| Crystal | System | Functional | Remark | Result |
|---|---|---|---|---|
| monoclinic hafnium(IV) oxide | Mn_Hf, charge -1, spin 2, about C1 symmetry, nucleus: O with 1 Mn at 1.88 Å and 2 Hf at 2.05 to 2.12 Å, 1.88 Å from the atom with the most spin | HSE | - | site-projected net spin of p character (PAW sphere) -0.016 electrons |
| CoCp2 adsorbed on bare Ge(100), with buckled dimers (p(2×2)) | coverage 0.78 per nm², intact | RPBE-D3//r2SCAN+rVV10 | the same calculation in r2SCAN+rVV10 missed its lab check; partly dissociated, with a bond stretched by over 18%; a dense layer's value rather than a lone molecule's | ΔE_ads (negative means binding) -1.17 eV |
| amorphous InGaZnO4 | O atom (bonded to 1 In, 1 Ga and 1 Zn; to 1 In, 1 Ga and 2 Zn without the defect; 2.72 Å from the defect) at interstitial H (charge +1; as a hydroxyl; nearest metals Zn at 2.5 Å, In at 2.6 Å, Ga at 3.0 Å, In at 3.0 Å and In at 3.2 Å) | LAK on r2SCAN geometries | such values missed their lab check; a learned potential made the glass; includes a lasting rearrangement of the glass | electric quadrupole coupling constant C_Q of the O-17 nucleus 5.47 MHz |
| dissociation of adsorbed CO2 into adsorbed CO and O on Mo/Si-terminated tetragonal MoSi2(110) | - | RPBE//rev-vdW-DF2 | not checked against measurements | energy of reaction with all species adsorbed separately -1.52 eV |
| clean Ru(0001) | ordered monolayer of the thiol C12H26S (R-SH → RS* + ½ H2, R = dodecyl) | optB88-vdW on rev-vdW-DF2 geometries | this kind of calculation missed its lab check | grafting density giving the lowest per-molecule energy (of 3.97, 4.54 and 5.29) 3.97 molecules/nm² |
| non-crystalline Al2O3 carrying 7.2 fluorine atoms per nm² of surface | O atom (bonded to H and C, and to Al of the surface) of intact adsorbed iPrOH, surface coverage 0.90 nm⁻² | PBEsol ΔSCF on r2SCAN+rVV10 geometries | not checked against measurements; one small patch, and a learned potential made the glass; the surface is metastable, as it has a lower form | core-level O 1s binding-energy shift (relative to O bonded to H and C in gaseous iPrOH) 2.18 eV |
| SiCl3 adsorbate on the (101) surface of α-cristobalite SiO2 with a single silanol coverage of 4.9 per nm² | molecular adsorption, coverage 0.61 nm⁻² | RPBE-D3//r2SCAN+rVV10 | the same calculation in r2SCAN+rVV10 missed its lab check | ΔE_ads (negative means binding) -0.39 eV |
| an O vacancy near the interface of monoclinic HfO2(001) on amorphous SiO2 | 5.9 Å into the monoclinic HfO2 from interface 1, total charge 0, reaction: among the atoms of the O vacancy + H2, a step that breaks Hf-H, Hf-H and Hf-H and forms Hf-H and Hf-H | RPBE | one path at one site in one model; a more direct path may be much lower; not checked against measurements | ΔETS vs. neutral site + H2(g) -0.30 eV |